Computed values

LAK on r2SCAN geometries run on amorphous InGaZnO4 of low density (5.53 g/cm³), O atom (bonded to 2 In and 2 Zn at 2.04 to 2.21 Å), defect-free, quenched sample 2 (remark: such values missed their lab check; a learned potential made the glass) finished: nuclear quadrupole coupling constant C_Q of ¹⁷O = 0.80 MHz